First-principles data

PBE run on TiAs (space group #194), (0001) plane strained biaxially by +2% finished: average volume per atom = 17.8 Å³/atom
SCAN run on CsInMo2O8 (space group P-3m1) finished: average volume per atom = 19.9 Å³/atom
MACE-MPA-0 (machine-learned potential) run on WTi3O8 (space group #8), (001) plane strained biaxially by -0.8% finished: average volume per atom = 12.2 Å³/atom
PBEsol run on HgBa2Ca2Zn3O8 (space group P4/mmm) finished: average volume per atom = 15.0 Å³/atom